Calculated properties

crystal	space group	case	method	remark	surface energy per unit area [J/m^2]
hexagonal Mg6GaGe2	P-62m	(10-11) surface plane	r2SCAN+rVV10	-	0.93
hexagonal PrAuCd	P-62m	(11-21) surface plane	DFT (r2SCAN)	-	0.95
tetragonal MgHg2CdTe4	I-4	(102) surface plane	DFT (r2SCAN)	-	0.23
CuAl5S8	P-42m	(001) surface	DFT (r2SCAN)	-	0.32
tetragonal NaCd2InTe4	I-42m	(110) surface plane	DFT (r2SCAN)	-	0.27
tetragonal AgCuCdSiTe4	I-4	(102) surface plane	DFT (r2SCAN)	-	0.33
Sr2GaTaO6	I4/m	(100) surface	DFT (r2SCAN)	-	1.43
tetragonal RbLaSi(CN2)4	I-4	(111) surface plane	r2SCAN+rVV10	perhaps lowered by a distortion	0.73
tetragonal YCu2Ge2	I4/mmm	(116) surface plane	r2SCAN+rVV10	-	1.44
monoclinic Nb2NiAs	P2_1/m	(001) surface plane, no spin	DFT (r2SCAN)	-	2.12
rhombohedral Mn6Fe7	R-3m	(02-21) surface plane	DFT (r2SCAN)	-	2.17
Cs2(O2)Br	C2/m	(112) surface	r2SCAN+rVV10	-	0.24
Ga4Te	I4/m	(101) surface	DFT (PBEsol)	-	0.22
orthorhombic Mg2InAsN4	Pmn2_1	(120) surface plane	DFT (r2SCAN)	-	1.51
SnS2	P21/c	(001) surface	r2SCAN+rVV10	-	0.09
rhombohedral GaGeSe	R-3m	(0001) surface plane	r2SCAN+rVV10	-	0.13
hexagonal MoN2	P-6m2	(10-13) surface plane	DFT (r2SCAN)	may be polar	2.40
orthorhombic HfTe5	Cmcm	(010) surface plane	r2SCAN+rVV10	-	0.14
tetragonal Sc4MgIn3	I4/mmm	(101) surface plane	DFT (r2SCAN)	-	1.12
tetragonal CsTlMnCl4	P4/nmm	(111) surface plane	r2SCAN+U+rVV10	-	0.31
orthorhombic LuGaO3	-	(010) surface plane	DFT (r2SCAN)	-	1.52
trigonal Mo2TeS3	P3m1	(11-20) surface plane	r2SCAN+rVV10	-	1.72
half-Heusler MgPtSb	F-43m	(111) surface plane	DFT (r2SCAN)	-	0.90
tetragonal Hg3BeS4	I-42m	(114) surface plane	DFT (r2SCAN)	-	0.36